## ZnGa2GeN4 [#25]
PET-OMat-S (machine-learned potential) results
average volume per atom: 12 Å³ per atom

## Rb2Ca2SbBi [P4mm], -3% uniaxial strain along [100]
LDA results
theoretical E_g: 1.3 eV

## In2AlPTe3 [#8]
HSE results
ΔH_f: -0.4 eV/atom

## CuZnHgBSe4 [#82]
MACE-MPA-0 (machine-learned potential) results
minimum optical phonon frequency ω_min at the Γ point (imaginary modes negative): 39.86 cm^-1

## TiPtZnIn [#216]
r²SCAN results
mean density of states in a window of roughly ±0.2 eV centred on E_F: 0.508 states/eV per atom
⟨v_F⟩: 3.887 10⁵ m/s
directionally averaged bare plasma frequency: 4.148 eV
ρ_0λ averaged over transport directions: 13.77 10⁻¹⁶ Ω m²

## TiRu2Al3 [#123]
GGA-PBEsol results
bulk modulus B_0: 167 GPa

## GeSi2 [#164]
PBEsol on HSE06 bands + spin-orbit coupling results
remark: doubtful
mean mobility of electrons over crystal directions at 300 K: 1297 cm²/Vs
μ_n (⊥ c, T = 300 K): 1318 cm²/Vs
electron mobility along the c axis at 300 K: 1254 cm²/Vs
mean mobility of electrons parallel to the strained plane at T = 300 K: 1318 cm²/Vs
mobility of electrons along the normal to the strained plane at T = 300 K: 1254 cm²/Vs
p-type carrier mobility at 300 K (orientational average): 1292 cm²/Vs

## CaNiGa2 [#63], lattice parameters set to CaZnGa2 values
r²SCAN results
total EPC strength λ: 0.630
300 K electron mean free path: 4.517 nm

## SnCl3 [#12], at a pressure of 2 GPa
PBEsol+D3 results
remark: doubtful: the cells may differ in a second way, such as a distortion that only some of them made, so their differences needn't come from the stated change; without LO-TO splitting
highest-frequency Γ mode without LO–TO splitting: 372 cm^-1

## BaAlIn2Ge [#44]
HSE12s results
theoretical E_g: 0.0 eV

## AuGaSe2 [#121]
r2SCAN+D3(BJ) results
harmonic mean of the directional hole effective masses: 0.529 m_e

## InGaSSe [#156], -0.75% isotropic strain within the (0001) plane
PBEsol on HSE06 bands + spin-orbit coupling results
mean mobility of electrons over crystal directions at 300 K: 533.7 cm²/Vs
mean mobility of electrons parallel to the strained plane at T = 300 K: 500.0 cm²/Vs
mobility of electrons along the normal to the strained plane at T = 300 K: 601.1 cm²/Vs
p-type carrier mobility at 300 K (orientational average): 70.36 cm²/Vs
mean μ_p within the strained plane at T = 300 K: 23.73 cm²/Vs
μ_h (300 K, perpendicular to the strained plane): 163.6 cm²/Vs

## TaRh2 [#65]
OFR2 results
average volume per atom: 15 Å³ per atom

## NaIn3Sb2Te2 [#115]
GGA-PBEsol results
ΔH_f: -0.3 eV/atom

## AgCdIrH6 [#216]
r²SCAN results
remark: without LO-TO splitting
highest-frequency Γ mode without LO–TO splitting: 2125 cm^-1

## Ba2Bi2O2S3 [#12], -0.75% isotropic strain within the (100) plane
r²SCAN results
average volume per atom: 25 Å³ per atom

## La2Cu3Si [#25]
GGA-PBEsol results
mass density: 6.724 g/cm^3
mean distance to the closest neighbouring atom: 2.636 Å
a-axis length: 4.048 Å
lattice parameter b: 4.128 Å
c-axis length: 7.338 Å
mean radius of the first coordination shell around the copper site: 2.416 Å

## LiSc2NbO6 [#146], ε_biax = +4.5% in the (0001) plane, all other strains zero
MACE-MPA-0 (machine-learned potential) results
minimum optical phonon frequency ω_min at the Γ point (imaginary modes negative): 137.5 cm^-1

## NaIrS2 [#166]
r²SCAN results
ε(0): 11

## Ga2AlPAs2 [#156]
HSE results
bulk modulus B_0: 79 GPa

## PbCdSn2Se4 [#47]
GGA-PBEsol results
bulk modulus B_0: 58 GPa

## Cs2Li2ZrSe4 [#21]
GGA-PBEsol results
average ε_∞: 4.301
polarization-averaged long-wavelength refractive index: 2.074

## Lu3InC6N12 [R3]
GGA-PBEsol results
G_Hill: 26.69 GPa
VRH-averaged elastic modulus E: 72.30 GPa
frequency of the highest optical mode at Γ in the computed cell: 2238 cm^-1
alloy formation enthalpy from the R-3c parent compounds Lu2C3N6 and In2C3N6: 5.199 meV/atom
Poisson's ratio (Voigt–Reuss–Hill average): 0.354
polycrystalline longitudinal sound velocity: 5.143 km/s

## Na3TaSe3S [#8]
GGA-PBEsol results
ΔH_f: -0.9 eV/atom

## Fe2AlSi [P4/mmm]
GGA-PBEsol results
mean density of states in a window of roughly ±0.2 eV centred on E_F: 0.893 states/eV per atom
⟨v_F⟩: 2.760 10⁵ m/s
G_Hill: 136.4 GPa
VRH-averaged elastic modulus E: 341.1 GPa
C11: 379.0 GPa
C12: 158.7 GPa

## Ba2SrSi6 [#148]
HSE results
mean density of states in a window of roughly ±0.4 eV centred on E_F: 0.182 states/eV per atom

## Rb2TaSBr5 [#107]
PET-OMAD-S (machine-learned potential) results
average volume per atom: 31 Å³ per atom

## Ti4Cr [#87]
BLYP results
mean density of states in a window of roughly ±0.2 eV centred on E_F: 1.458 states/eV per atom

## MgHfF6 [#225]
SCAN+rVV10 results
CBM effective mass: 0.62 m_e

## SrCu2Si [#194], lattice parameters set to CaCu2Si values
GGA-PBEsol results
e-ph resistivity at 300 K (I ∥ ab): 9.733 μΩ cm
c-axis electron-phonon resistivity at 300 K: 31.79 μΩ cm
total EPC strength λ: 0.280
300 K electron mean free path: 12.43 nm

## Tl2CdPbBr6 [R3]
GGA-PBEsol results
G_Hill: 5.52 GPa
VRH-averaged elastic modulus E: 15.40 GPa
C11: 36.48 GPa
C12: 27.15 GPa
C13: 20.43 GPa

## Sc2Se2Te [#71]
GGA-PBEsol results
remark: without LO-TO splitting
highest-frequency Γ mode without LO–TO splitting: 253 cm^-1